Simulation summary

crystal	space group	case	theory	result	experiment
Li4CoFeS4	Pc	-	r²SCAN	mass density 2.62 g/cc; energy relative to competing phases 98 meV per atom; crystal binding energy relative to isolated atoms 3.78 eV atom⁻¹; N(E<sub>F</sub>) 0.28 per eV per atom	-
Cr5B	P-3m1	-	r²SCAN	mass density 6.69 g/cc; energy relative to competing phases 305 meV per atom; crystal binding energy relative to isolated atoms 3.77 eV atom⁻¹; N(E<sub>F</sub>) 0.12 per eV per atom	-
TlAgF<sub>4</sub>	P2<sub>1</sub>/c	-	r²SCAN	mass density 7.07 g/cc; energy relative to competing phases 20 meV per atom; crystal binding energy relative to isolated atoms 3.14 eV atom⁻¹	-
Ba<sub>2</sub>CuInS<sub>4</sub>	P2<sub>1</sub>/c	-	r²SCAN	mass density 4.68 g/cc; energy relative to competing phases 46 meV per atom; crystal binding energy relative to isolated atoms 4.28 eV atom⁻¹	-
BeGe2P2	P-3m1	-	r2SCAN+rVV10	mass density 3.88 g/cc; energy relative to competing phases 172 meV per atom; crystal binding energy relative to isolated atoms 3.92 eV atom⁻¹; N(E<sub>F</sub>) 0.17 per eV per atom	-
LaGa<sub>2</sub>P<sub>3</sub>	P2<sub>1</sub>/m	-	r2SCAN+rVV10	mass density 4.77 g/cc; energy relative to competing phases 162 meV per atom; crystal binding energy relative to isolated atoms 4.28 eV atom⁻¹; N(E<sub>F</sub>) 0.14 per eV per atom	-
LiAg<sub>2</sub>VO<sub>4</sub>	P-1	-	r²SCAN	mass density 5.20 g/cc; energy relative to competing phases 18 meV per atom; crystal binding energy relative to isolated atoms 4.60 eV atom⁻¹	-
Ti<sub>6</sub>Mn<sub>5</sub>Ir	Immm	-	r²SCAN	mass density 7.60 g/cc; energy relative to competing phases -5 meV per atom; crystal binding energy relative to isolated atoms 4.60 eV atom⁻¹; N(E<sub>F</sub>) 0.65 per eV per atom	-
YCoC	P4<sub>2</sub>/mmc	-	GGA-PBEsol	mass density 6.05 g/cc; energy relative to competing phases -9 meV per atom; N(E<sub>F</sub>) 0.76 per eV per atom	-
CaV<sub>4</sub>CoInSi	Pmma	spin polarization neglected	r²SCAN	mass density 5.63 g/cc; crystal binding energy relative to isolated atoms 4.44 eV atom⁻¹; N(E<sub>F</sub>) 0.81 per eV per atom	-
Hf2Sb	I4/mmm	-	r²SCAN	mass density 12.13 g/cc; energy relative to competing phases 24 meV per atom; crystal binding energy relative to isolated atoms 5.63 eV atom⁻¹; N(E<sub>F</sub>) 0.59 per eV per atom	-
Ta<sub>3</sub>Mo<sub>3</sub>C	P2<sub>1</sub>/m	spin polarization neglected	r²SCAN	mass density 13.09 g/cc; crystal binding energy relative to isolated atoms 7.17 eV atom⁻¹; N(E<sub>F</sub>) 0.496 per eV per atom	-
CoSbO<sub>2</sub>(PO<sub>4</sub>)	P2<sub>1</sub>/c	-	r2SCAN+U+rVV10	mass density 5.04 g/cc; energy relative to competing phases 58 meV per atom	-
PbTiO<sub>4</sub>	Pca2<sub>1</sub>	-	r2SCAN+rVV10	mass density 7.65 g/cc; energy relative to competing phases 23 meV per atom; crystal binding energy relative to isolated atoms 5.42 eV atom⁻¹	-
Ta<sub>2</sub>VBi	P4/mmm	-	r2SCAN+rVV10	mass density 12.79 g/cc; energy relative to competing phases 36 meV per atom; crystal binding energy relative to isolated atoms 6.06 eV atom⁻¹; N(E<sub>F</sub>) 0.71 per eV per atom	-
Ag<sub>2</sub>PdAl	P4/nmm	-	r²SCAN	mass density 9.12 g/cc; energy relative to competing phases 129 meV per atom; crystal binding energy relative to isolated atoms 3.69 eV atom⁻¹; N(E<sub>F</sub>) 0.30 per eV per atom	-
TaNF<sub>2</sub>	P-42<sub>1</sub>m	-	r2SCAN+rVV10	mass density 8.01 g/cc; energy relative to competing phases 72 meV per atom; crystal binding energy relative to isolated atoms 6.27 eV atom⁻¹	-
CoPd<sub>14</sub>Tl<sub>5</sub>BH<sub>4</sub>	P4/m	-	r²SCAN	mass density 12.46 g/cc; energy relative to competing phases 53 meV per atom; crystal binding energy relative to isolated atoms 3.75 eV atom⁻¹; N(E<sub>F</sub>) 0.18 per eV per atom	-
FeGe2	I4/mcm	-	GGA-PBEsol	mass density 8.10 g/cc; energy relative to competing phases 23 meV per atom; N(E<sub>F</sub>) 0.32 per eV per atom	density = 7.7 g/cm³ (tetragonal)
WOsC	P6<sub>3</sub>mc	-	r²SCAN	mass density 18.18 g/cc; crystal binding energy relative to isolated atoms 7.80 eV atom⁻¹; N(E<sub>F</sub>) 0.242 per eV per atom	-
Zr<sub>8</sub>TaN<sub>9</sub>	I4/mmm	-	r²SCAN	mass density 8.06 g/cc; energy relative to competing phases 58 meV per atom; crystal binding energy relative to isolated atoms 7.19 eV atom⁻¹; N(E<sub>F</sub>) 0.34 per eV per atom	-
Co<sub>6</sub>B	P4/mbm	-	r²SCAN	mass density 8.71 g/cc; energy relative to competing phases 40 meV per atom; crystal binding energy relative to isolated atoms 4.98 eV atom⁻¹; N(E<sub>F</sub>) 0.63 per eV per atom	-
1T-Li<sub>2</sub>NiO<sub>2</sub>	-	-	r2SCAN+U	mass density 4.18 g/cc; energy relative to competing phases 0 meV per atom	-
Al<sub>3</sub>C<sub>2</sub>	P-3m1	-	r²SCAN	mass density 2.87 g/cc; energy relative to competing phases 67 meV per atom; crystal binding energy relative to isolated atoms 5.34 eV atom⁻¹	-
MgSO3·5H2O	P1	-	r2SCAN+rVV10	mass density 1.89 g/cc; energy relative to competing phases 37 meV per atom; crystal binding energy relative to isolated atoms 3.87 eV atom⁻¹	-
Ni2P2O7	C2/c	-	r2SCAN+U	mass density 4.00 g/cc; energy relative to competing phases 11 meV per atom	Ni2P2O7 (β, C2/m): density = 4.1698 g/cm³ (single crystal, 853 K, X-ray density, high-temperature Weissenberg X-ray)
Mg<sub>19</sub>C<sub>3</sub>N<sub>7</sub>S<sub>2</sub>I	P6<sub>3</sub>/mmc	-	r²SCAN	mass density 2.79 g/cc; crystal binding energy relative to isolated atoms 3.70 eV atom⁻¹	-
VPt<sub>2</sub>Al<sub>3</sub>	P4/mmm	-	r²SCAN	mass density 10.01 g/cc; energy relative to competing phases 184 meV per atom; crystal binding energy relative to isolated atoms 5.22 eV atom⁻¹; N(E<sub>F</sub>) 0.31 per eV per atom	-
Ti2NiB3	Pmmm	-	r²SCAN	mass density 5.47 g/cc; energy relative to competing phases 26 meV per atom; crystal binding energy relative to isolated atoms 6.35 eV atom⁻¹; N(E<sub>F</sub>) 0.31 per eV per atom	-
TeSeO	P1	-	r2SCAN+rVV10	mass density 5.30 g/cc; energy relative to competing phases 35 meV per atom; crystal binding energy relative to isolated atoms 3.22 eV atom⁻¹	-
Fe<sub>3</sub>Ru<sub>3</sub>Ag	C2/m	-	r²SCAN	mass density 10.16 g/cc; energy relative to competing phases 94 meV per atom; crystal binding energy relative to isolated atoms 5.01 eV atom⁻¹; N(E<sub>F</sub>) 0.68 per eV per atom	-
FeCN3H6S2	P21/c	-	r2SCAN+rVV10	mass density 1.98 g/cc; energy relative to competing phases 9 meV per atom; crystal binding energy relative to isolated atoms 4.00 eV atom⁻¹	-